Computed values

- am-InGaZnO4, Ga atom (bonded to 4 O; 2.65 Å from the defect) at interstitial H (charge -1; as a hydroxyl; nearest metals Zn at 2.5 Å, Ga at 2.7 Å, Zn at 2.7 Å, In at 2.8 Å and Zn at 2.8 Å): DFT (r2SCAN) (remark: not checked against measurements; a learned potential made the glass; metals trap two of the electrons, and in HSE06 such forms are almost never as stable as charge +1; includes a lasting rearrangement of the glass; without the cell's charged background, about 0.2 eV higher per unit of positive charge; with the core hole its sign may differ) initial-state Ga 1s core-level binding energy shift relative to the Ga average in the defect-free film 0.11 eV, ΔEB(Ga 1s, initial state) with respect to the same site in the defect-free cell 0.13 eV